Calculations on gas-phase silyl group transfer between ZrF4 and SiH4 producing Zr(SiH3)F3 and HF with transition-state theory with Eckart tunneling on ωB97M-V//ωB97X-D3(BJ) (remark: not checked against measurements) yield a log10 of the per-collision reaction probability at 100 °C in the high-pressure limit of -31.8, a log10 of the per-collision reaction probability at 200 °C in the high-pressure limit of -25.7, a log10 of the per-collision reaction probability at 300 °C in the high-pressure limit of -21.6 and a log10 of the per-collision reaction probability at 400 °C in the high-pressure limit of -18.8.
Calculations on the gas-phase oxidative addition Ru(cymene) + H2O → RuH(cymene)(OH) (cymene: p-cymene) with transition-state theory with Eckart tunneling on ωB97M-V//ωB97X-D3(BJ) (ωB97X-V for some structures) (remark: this method missed its lab check on rates; needs a change of spin, so may be far slower; may be far slower at low pressure) yield a log10 of the per-collision reaction probability at 100 °C for the triplet pathway in the high-pressure limit of -9.6, a log10 of the per-collision reaction probability at 200 °C for the triplet pathway in the high-pressure limit of -8.6, a log10 of the per-collision reaction probability at 300 °C for the triplet pathway in the high-pressure limit of -7.9 and a log10 of the per-collision reaction probability at 400 °C for the triplet pathway in the high-pressure limit of -7.3.
With transition-state theory on rev-vdW-DF2//r²SCAN+rVV10, we obtain for the reaction [C4H10O3Si]H* + HfCl4 → [C4H10O3Si]HfCl3* + HCl at a full inhibitor layer of butyltrihydroxysilane (bound by Si(nBu)(OH)3 + NH2* → SiC4H11O3* + NH3; 3.4 per nm²), less one molecule per cell, on amorphous Si3N4 with 4.3 NH2 and 4.3 NH per nm² (1.16 nm² cell, gas at 10 Pa) (remark: not checked against measurements; its edge-sharing tetrahedra may be unusually reactive; no saddle was found; one patch of a glass that a learned potential made; the products lie above the transition state; the reference layer relaxed to a lower form; the slab has a lower form; with estimated vibrations) a log10 γ (γ = reaction probability per collision) at 250 °C of 0.0.
Calculations on the gas-phase oxidative-addition pathway from Pt(CH3)2(CO)2 + HCl to PtH(CH3)2Cl(CO)2 with transition-state theory with Eckart tunneling on ωB97M-V//ωB97X-D3(BJ) (remark: this method missed its lab check on rates; may be far slower at low pressure) yield a log10 of the per-collision reaction probability at 100 °C in the high-pressure limit of -27.9, a log10 of the per-collision reaction probability at 200 °C in the high-pressure limit of -22.9, a log10 of the per-collision reaction probability at 300 °C in the high-pressure limit of -19.6 and a log10 of the per-collision reaction probability at 400 °C in the high-pressure limit of -17.2.
Calculations on the gas-phase formation of SiHI2OCH3 and H2 from SiH2I2 and CH3OH by protonolysis with transition-state theory with Eckart tunneling on ωB97M-V//ωB97X-D3(BJ) (remark: this method missed its lab check on rates) yield a log10 of the per-collision reaction probability at 100 °C in the high-pressure limit of -20.5, a log10 of the per-collision reaction probability at 200 °C in the high-pressure limit of -17.4, a log10 of the per-collision reaction probability at 300 °C in the high-pressure limit of -15.3 and a log10 of the per-collision reaction probability at 400 °C in the high-pressure limit of -13.8.
With transition-state theory with Eckart tunneling on ωB97M-V//ωB97X-D3(BJ), we obtain for the gas-phase oxidative-addition pathway from Ir(CH2CHCH2)(CO)3 + Si2H6 to Ir(CH2CHCH2)(SiH3)2(CO)3 (remark: this method missed its lab check on rates; part of the path wasn't followed, so the barrier may be higher; may be far slower at low pressure) a log10 of the per-collision reaction probability at 100 °C in the high-pressure limit of -14.9, a log10 of the per-collision reaction probability at 200 °C in the high-pressure limit of -12.9, a log10 of the per-collision reaction probability at 300 °C in the high-pressure limit of -11.5 and a log10 of the per-collision reaction probability at 400 °C in the high-pressure limit of -10.6.
Calculations on the reaction N-H* + MoO2(acac)2 → N-MoO2(acac)* + Hacac (MoO2(acac)2 = bis(acetylacetonato)dioxomolybdenum) on AlN(0001), with NH2 on three in four of the top Al atoms and NH3 on the rest (1.00 nm² cell, gas at 10 Pa) with transition-state theory on HSE06-D3(BJ)//r²SCAN+rVV10 (remark: r2SCAN+rVV10 missed its lab check on sticking probabilities; a higher saddle may lie on the way; an unconfirmed saddle; an upper limit; from a constrained structure, not a true saddle; the polar slab has an unscreened field) yield a log10 γ (γ = reaction probability per collision) at 250 °C of -13.5.
With transition-state theory on r²SCAN+rVV10, we obtain for the reaction [C5H7O2]* + Hf(OtBu)4 → OtBu* + [C5H7O2]Hf(OtBu)3* (Hf(OtBu)4 = tetrakis(tert-butoxo)hafnium) at a full inhibitor layer of acetylacetone (enol) (bound by Hacac + OH* → C5H7O2* + H2O; 3.3 per nm²) on amorphous HfO2 with 6.7 OH per 100 Å² of surface (1.19 nm² cell, gas at 10 Pa) (remark: not checked against measurements; a higher saddle may lie on the way; an unconfirmed saddle; one patch of a glass that a learned potential made; with estimated vibrations) a log10 γ (γ = reaction probability per collision) at 250 °C of -35.9.
Calculations on the reaction O-H* + HfCp(NMe2)3 → O-Hf(C5H5)(NMe2)2* + HNMe2 (HfCp(NMe2)3 = (cyclopentadienyl)tris(dimethylamido)hafnium) on amorphous WO3 with 4.1 × 10¹⁴ OH/cm² (model of W native oxide) (1.46 nm² cell, gas at 10 Pa) with transition-state theory on HSE06-D3(BJ)//r²SCAN+rVV10 (remark: r2SCAN+rVV10 missed its lab check on sticking probabilities; an upper limit; no saddle was found; one patch of a glass that a learned potential made) yield a log10 γ (γ = reaction probability per collision) at 250 °C of 0.0.
With transition-state theory with Eckart tunneling on ωB97M-V//ωB97X-D3(BJ), we obtain for the gas-phase oxidative addition Ru(Me-amd)2(CO) + NH3 → RuH(Me-amd)2(NH2)(CO) (Me-amd: N,N'-dimethylacetamidinate) (remark: this method missed its lab check on rates; may be far slower at low pressure) a log10 of the per-collision reaction probability at 100 °C in the high-pressure limit of -18.6, a log10 of the per-collision reaction probability at 200 °C in the high-pressure limit of -15.8, a log10 of the per-collision reaction probability at 300 °C in the high-pressure limit of -13.8 and a log10 of the per-collision reaction probability at 400 °C in the high-pressure limit of -12.4.
Calculations on the gas-phase protolysis Si(CH3)3(N(CH3)2) + CH3OH → Si(CH3)3(OCH3) + HN(CH3)2 with transition-state theory with Eckart tunneling on ωB97M-V//ωB97X-D3(BJ) (remark: this method missed its lab check on rates) yield a log10 of the per-collision reaction probability at 100 °C in the high-pressure limit of -16.2, a log10 of the per-collision reaction probability at 200 °C in the high-pressure limit of -14.0, a log10 of the per-collision reaction probability at 300 °C in the high-pressure limit of -12.6 and a log10 of the per-collision reaction probability at 400 °C in the high-pressure limit of -11.5.
Calculations on the formation of RuCl3 and HCl from RuCl4 and a free H atom via gas-phase abstraction with transition-state theory with Eckart tunneling on ωB97M-V//ωB97X-D3(BJ) (remark: not checked against measurements; in ωB97M-V at 300 °C it's limited by collisions, so only an upper bound; a ground state's spin is unsure; needs a change of spin, so may be far slower; a far lower saddle may exist; overstated, as the saddle lies below the reactants) yield a log10 of the reaction probability per collision (100 °C, quartet path, high-pressure limit) of 0.0, a log10 of the reaction probability per collision (200 °C, quartet path, high-pressure limit) of 0.0, a log10 of the reaction probability per collision (300 °C, quartet path, high-pressure limit) of 0.0 and a log10 of the reaction probability per collision (400 °C, quartet path, high-pressure limit) of 0.0.